Calculated properties

1. low-density non-crystalline InGaZnO4 (mass density 5.53 g/cm³), Zn atom (neighbours O at 1.93, 1.94 and 2.07 Å; H at 1.76 Å; nearest metal In at 2.84 Å; 1.76 Å from the defect) at interstitial H (charge -1; as H on metal; nearest metals Zn at 1.8 Å, In at 1.9 Å, Zn at 2.5 Å, Ga at 2.8 Å and In at 3.1 Å): r²SCAN ΔSCF (remark: not checked against measurements; a learned potential made the glass; usually not the lowest form at this charge; without the cell's charged background, about 0.2 eV higher per unit of positive charge) ΔEB(Zn 2p) with respect to the pristine-film Zn average -0.17 eV